First-principles data

Crystal & Space group & Method & Result \\
\hline
SrCaPt2Cd & Pnma & r²SCAN & magnetic moment 0.00 μB/atom \\
Hg3NiO5 & #15 & r2SCAN+U & atomic volume 14.6 Å^3/atom \\